- Nb2I5Br in Pmmn, gap: HSE06, wavelength: 589, thickness: 30: r2SCAN+rVV10 with independent particles and HSE06's gap difference in optical absorption threshold between polarizations 0.21 eV, α(589 nm) 6.21 per μm, photovoltaic efficiency limit for an absorber thickness of 30 nm 13.0 %, high-frequency dielectric constant ε∞ in the independent-particle approximation 7.47
- Ga2ZnSiAs4 in I-4: r2SCAN meta-GGA magnetization M 0.0 μB/atom